Simulation summary

When cleavage of hydrogen from surface-bound C2H5, with C2H4 and H both staying adsorbed, on RuAl(100) terminated by aluminum is calculated with r2SCAN+rVV10//rev-vdW-DF2 (remark: not checked against measurements), the energy change of the surface reaction, each species adsorbed on its own is 0.74 eV.

When the reaction SiClN(CH3)2* → SiN(CH3)2* + Cl* on Si-terminated ZrSi2(021) (axes c < a < b) is calculated with r2SCAN+rVV10//rev-vdW-DF2 (remark: not checked against measurements), the energy change of the surface reaction, each species adsorbed on its own is -0.86 eV.

When CH3CH2CH2C* → CH3CH2CHC* + H* on the Si-terminated tetragonal WSi2(112) surface is calculated with r2SCAN+rVV10//rev-vdW-DF2 (remark: not checked against measurements), the energy change of the surface reaction, each species adsorbed on its own is 0.05 eV.

We ran optB88-vdW//rev-vdW-DF2 on the surface reaction C5H4(C2H5)* + O* → cyclo[C(CHCH3)CHCHCHCH]* + OH* on the (0001) facet of Ru (remark: not checked against measurements) and found that its energy change of the surface reaction, each species adsorbed on its own is 0.13 eV.

We ran RPBE//rev-vdW-DF2 on the dissociation of Al(CH3CH(CH3)O)Cl2* into AlCl2* and CH3CH(CH3)O* on Al-terminated Al3Ti(110) (remark: this method puts whole depositions too far uphill) and found that its energy change of the surface reaction, each species adsorbed on its own is 0.39 eV.

When the reaction Si-O + H2 → Si-H + H-O of one molecule with one Si-O bond in Si28B6P4O75 glass (a borophosphosilicate with Si, B and P in the atomic proportions 14:3:2) (breaking one 1.62 Å bond picked to give a low-energy product, where the target Si has 4 bonds to O and the outgoing O has 1 to B and 1 to Si, meeting at 121°) is calculated with PBE0-D3(BJ) on r2SCAN+rVV10 geometries (remark: the same calculation in r2SCAN+rVV10 missed its lab check on reaction energies; the glass is a bond-switching model; other bonds change too; includes a lasting rearrangement of the glass), the overall reaction energy from the free gas molecule and guest-free glass to the product (negative if downhill) is 0.40 eV.

We ran RPBE//r2SCAN+rVV10 on the reaction SiH2CH3* + H* → SiH2* + CH4(g) (elimination from an adsorbed fragment; the group's CH3 leaves with the other site's H) at neighbouring atoms of two dimers in one row (Ge-SiH2CH3 and Ge-H) on otherwise H-covered Si(001)-2×1 (2.36 nm² cell) (remark: not checked against measurements) and found that its reaction energy including product desorption, at the best site found is 0.48 eV.

When the dissociation step SiH3SiH(a) → SiH3(a) + SiH(a) on the Si-terminated (10-11) slab of hexagonal MoSi2 is calculated with rev-vdW-DF2 (remark: not checked against measurements; the surface itself rearranges), the energy change of the surface reaction, each species adsorbed on its own is -0.45 eV.

We ran r2SCAN+rVV10//rev-vdW-DF2 on OH* → H* + O* on the Si-terminated (011) facet of RhSi (MnP structure type, axes b < a < c) (remark: not checked against measurements) and found that its energy change of the surface reaction, each species adsorbed on its own is 1.16 eV.

We ran RPBE//rev-vdW-DF2 on the Langmuir–Hinshelwood step BH3* + Cl* → BH2* + HCl* on the (110) surface of Mo precovered with 5.3 Cl per nm² (periodic surface cell of 1.12 square nanometres) (remark: not checked against measurements; the layer rearranges into a higher form than its reference, and a lower one may exist; an adsorbed state may be short-lived) and found that its energy change of the surface reaction, each species adsorbed on its own is 1.35 eV.

When the reaction SiHBr3* → SiHBr2* + Br* on Si-terminated NbSi2(10-12) is calculated with optB88-vdW//rev-vdW-DF2 (remark: not checked against measurements), the energy change of the surface reaction, each species adsorbed on its own is -1.15 eV.

We ran RPBE//r2SCAN+rVV10 on the reaction N (adatom) + P (top layer) → N (top layer) + P (adatom) (an adatom's exchange into the top layer) on clean (110) surface of GaP (1.25 nm² simulation cell) (remark: not checked against measurements) and found that its reaction energy ΔE is 0.65 eV and its reaction energy to the product at the most stable site found is -0.22 eV.

We ran r2SCAN+rVV10 on the reaction O-H* + Ru(EtCp)2 → O-Ru(EtCp)* + EtCpH (Ru(EtCp)2 = bis(ethylcyclopentadienyl)ruthenium) on hydroxylated monoclinic ZrO2(-111), with 4.5 bridging OH per nm² (1.33 nm² cell) (remark: not checked against measurements) and found that its reaction energy with the products still adsorbed, referenced to the separated reactants is 0.19 eV, its reaction energy from the separated reactants to the separated products is 1.96 eV, its ΔE_rxn (separated reactants → separated products, surface annealed) is 1.25 eV and its desorption energy of the gaseous by-product is 1.77 eV.

We ran optB88-vdW//r2SCAN+rVV10 on the reaction [C2H3O2]* + Ru(tmm)(CO)3 → [C2H3O2]Ru(tmm)(CO)2* + CO (Ru(tmm)(CO)3 = tricarbonyl(trimethylenemethane)ruthenium) at a full inhibitor layer of acetic acid (bound by AcOH + OH* → C2H3O2* + H2O; 6.7 per nm²) on amorphous HfO2 film surface with an areal OH density of 6.7/nm² (1.19 nm² periodic slab model) (remark: not checked against measurements; one patch of a glass that a learned potential made) and found that its reaction energy with the products still adsorbed, referenced to the separated reactants is 0.38 eV and its reaction energy from the separated reactants to the separated products is 0.66 eV.

When the reaction Ni(Cp)* + H* → Ni* + CpH* on Al/Ni-terminated NiAl(110) is calculated with r2SCAN+rVV10//rev-vdW-DF2 (remark: this method puts whole depositions too far uphill), the energy change of the surface reaction, each species adsorbed on its own is 1.86 eV.

When the step in which adsorbed ScHBr2 and adsorbed H react to give adsorbed ScBr2 and adsorbed H2 on Al/Sc-terminated Al3Sc(111) is calculated with optB88-vdW//rev-vdW-DF2 (remark: this method puts whole depositions too far uphill), the energy change of the surface reaction, each species adsorbed on its own is 0.53 eV.

When the reaction AlMe3 → C3H8Al* + H* (by C-H scission; AlMe3 = trimethylaluminium) on pristine W(110) (1.13 nm² periodic slab model) is calculated with r2SCAN+rVV10 (remark: not checked against measurements), the reaction energy with the products still adsorbed, referenced to the separated reactants is -2.81 eV.

When CH3CCH2* decomposition to CH2CCH2* + H* over Mo/N-terminated β-Mo2N(001) is calculated with optB88-vdW//rev-vdW-DF2 (remark: not checked against measurements), the energy change of the surface reaction, each species adsorbed on its own is -0.38 eV.

When the reaction Si-C + H2 → Si-H + H-C of one molecule with one Si-C bond in amorphous SiBCN with 8% H (modelled as Si28B24N54C8H10) (at one 1.9 Å bond picked as typical, with the attacked Si bonded to 3 N and 1 C, and the leaving C to 2 B and 2 Si at angles of 99°, 107° and 119° to the bond) is calculated with rev-vdW-DF2 on r2SCAN+rVV10 geometries (remark: the same calculation in r2SCAN+rVV10 missed its lab check on reaction energies; the glass is a bond-switching model; this glass's gap and easiest reactions may be those of defects), the overall reaction energy from the free gas molecule and guest-free glass to the product (negative if downhill) is 0.62 eV.

When the reaction Hf-N + H2O → Hf-OH + H-N of one molecule with one Hf-N bond in a-Hf2Si2O5N2 (at one 2.08 Å bond picked for a low transition state and for a low product, with the attacked Hf bonded to 3 N and 2 O, and the leaving N to 1 Si and 2 Hf at angles of 97° and 117° to the bond) is calculated with rev-vdW-DF2 on r2SCAN+rVV10 geometries (remark: the same calculation in r2SCAN+rVV10 missed its lab check on reaction energies; a learned potential made the glass; other bonds change too; the search is unsure in glasses with a metal; the attacked bond doesn't fully break), the overall reaction energy from the free gas molecule and guest-free glass to the product (negative if downhill) is -1.56 eV.

When the reaction CHC* → C2* + H* on Si-terminated PtSi(011) (axes b < a < c) is calculated with r2SCAN+rVV10//rev-vdW-DF2 (remark: not checked against measurements), the energy change of the surface reaction, each species adsorbed on its own is 0.77 eV.

We ran optB88-vdW//rev-vdW-DF2 on CH2CH* dissociation to C2H2* + H* over ε-TaN(10-11) with N termination (remark: not checked against measurements) and found that its energy change of the surface reaction, each species adsorbed on its own is -0.94 eV.

We ran RPBE//rev-vdW-DF2 on the surface reaction Ta(CH3)3Cl(ads) + AlH(CH3)2Cl(ads) → Ta(CH3)4Cl(ads) + AlH(CH3)Cl(ads) on Al-terminated Al3Ta(110) (remark: this method puts whole depositions too far uphill) and found that its energy change of the surface reaction, each species adsorbed on its own is 0.95 eV.

We ran rev-vdW-DF2//r2SCAN+rVV10 on the reaction [C2H3O2]* + Hf(OiPr)4 → OiPr* + [C2H3O2]Hf(OiPr)3 (Hf(OiPr)4 = tetraisopropoxohafnium) at a full inhibitor layer of acetic acid (bound by AcOH + NH2* → C2H3O2* + NH3; 4.3 per nm²), less one molecule per cell, on a-Si3N4 with 4.3 NH2/nm² and 4.3 NH/nm² (1.16 nm² periodic slab model) (remark: not checked against measurements; its edge-sharing tetrahedra may be unusually reactive; one patch of a glass that a learned potential made; the slab has a lower form) and found that its reaction energy with the products still adsorbed, referenced to the separated reactants is -1.01 eV and its reaction energy from the separated reactants to the separated products is -0.41 eV.